DFT results

- VAlO3 [P21/m], (100) surface, 9.8 Å film: vdW-DF2 (remark: not the ground state) magnetic moment per atom 0.4 Bohr magnetons per atom
- CrCo₅Al₄ [P4/mmm], (110)-oriented surface, 8.0 Å thick film: r²SCAN magnetic moment per atom 0.5 Bohr magnetons per atom
- In₂VO₅ [Cmcm]: r2SCAN+D3(BJ)-ATM magnetic moment per atom 0.1 Bohr magnetons per atom
- NiCu₅ [P3̄m1]: HISS magnetic moment per atom 0.2 Bohr magnetons per atom
- TaCo₄Ga₃ [I4/mmm], (100)-oriented surface, 4.1 Å thick film: HSE06 magnetic moment per atom 0.7 Bohr magnetons per atom
- MnIr₂Ni₆ [P1̄], (100)-oriented surface, 8.6 Å thick film: TASK (remark: not the ground state) magnetic moment per atom 1.2 Bohr magnetons per atom
- MnPtGe [P-6m2], (11-20) surface, 8.5 Å film: HSE06 magnetic moment per atom 1.4 Bohr magnetons per atom
- UV2O6 [P-31m], (11-20) surface, 4.9 Å film: PBEsol+SOC magnetic moment per atom 0.0 Bohr magnetons per atom
- In₂MnZr₂S₆ [C2/m]: HSE06 (remark: not the ground state) magnetic moment per atom 0.5 Bohr magnetons per atom
- Ti2MoMn3 [P4/mmm]: PBEsol magnetic moment per atom 0.1 Bohr magnetons per atom
- Ti2NbVPt12 [I4/mmm]: r²SCAN magnetic moment per atom 0.1 Bohr magnetons per atom
- MnVB₆ [Cm]: HSEsol magnetic moment per atom 0.2 Bohr magnetons per atom
- Cs₂RbFeF₆ [Fm3̄m]: PBEsol magnetic moment per atom 0.5 Bohr magnetons per atom
- Co5NiCu [R3m], (11-20) surface, 6.1 Å film: r2SCAN+rVV10 magnetic moment per atom 1.5 Bohr magnetons per atom
- Mn₁₂Ge₂SnSi [Fm3̄]: HISS magnetic moment per atom 3.0 Bohr magnetons per atom
- FeCoNi₃ [Cmcm], (010)-oriented surface, 17.3 Å thick film: LDA magnetic moment per atom 1.2 Bohr magnetons per atom
- CrCoNi2S4 [P-42m]: PBEsol magnetic moment per atom 0.3 Bohr magnetons per atom
- Cr₂O₃, (010)-cut slab, approximately 8 Å thick, with Mn on the outermost Cr sites: r²SCAN magnetic moment per atom 1.4 Bohr magnetons per atom
- Mn₂Ge [I4/mmm], (001)-oriented surface, 6.1 Å thick film: r²SCAN magnetic moment per atom 1.5 Bohr magnetons per atom
- FePt₃Ga [C2/c], (100)-oriented surface, 4.4 Å thick film: PBEsol magnetic moment per atom 0.8 Bohr magnetons per atom
- MnFe₇ [Cmmm]: HSE12s magnetic moment per atom 3.0 Bohr magnetons per atom
- Ir4Rh5Ni [P4/mmm], (110) surface, 3.8 Å film: HSE06 magnetic moment per atom 0.8 Bohr magnetons per atom
- Fe₂Co₃Si₃ [Amm2]: LDA magnetic moment per atom 0.1 Bohr magnetons per atom
- CoNi₄ [I4/m], (001)-oriented surface, 6.9 Å thick film: PBEsol magnetic moment per atom 0.9 Bohr magnetons per atom
- MnAu₄Zn₃ [P4/mmm]: WC (remark: not the ground state) magnetic moment per atom 0.5 Bohr magnetons per atom
- PrVO3 [Pm-3m]: PBEsol magnetic moment per atom 0.5 Bohr magnetons per atom
- FePt₃ [I4/mmm], (100)-oriented surface, 5.8 Å thick film: r²SCAN magnetic moment per atom 1.1 Bohr magnetons per atom
- Pt₄Ni₅ [I4/mmm], (100)-oriented surface, 7.8 Å thick film: PBEsol magnetic moment per atom 0.6 Bohr magnetons per atom
- RhWO₅ [Pmma]: PBEsol magnetic moment per atom 0.0 Bohr magnetons per atom
- Mn₄ZnGaC₂ [P6̄m2], (112̄0)-oriented surface, 4.3 Å thick film: PBEsol magnetic moment per atom 1.1 Bohr magnetons per atom
- IrCo₂Ag [R3̄m], (112̄0)-oriented surface, 4.0 Å thick film: r²SCAN magnetic moment per atom 1.0 Bohr magnetons per atom
- Co3Pd2Ni3 [R3m]: r²SCAN magnetic moment per atom 1.1 Bohr magnetons per atom